Simulation summary

Ba2O3Zn in #15, Co_Zn, 1 in 4 by hybrid DFT (HSE06) -> substitution energy -0.04 eV
YCo2BGe in I4mm, (100) surface, 7.4 Å film by r²SCAN+rVV10 -> surface energy 2.39 J/m²